- Cs3H2F [Immm], +0.75% biaxial strain in the (001) plane: HSE06 computed minimum direct band gap 3.792 eV
- AlBN₂ [Cm], +0.5% biaxial strain in the (010) plane: HSE12 computed minimum direct band gap 4.380 eV
- Al₂BN₂P [Imm2], on the lattice of Ga2BN2P: HSE06 computed minimum direct band gap 2.418 eV
- ZnK₄Sb₂ [R-3m], +2% biaxial strain in the (10-10) plane, other dimensions held: r2SCAN+D4 computed minimum direct band gap 1.247 eV